Computed values

PBEsol predicts that Si: silicon with 1 N and 2 Si added, structure 4f97ec has an energy relative to the initial configuration of 0.79 eV.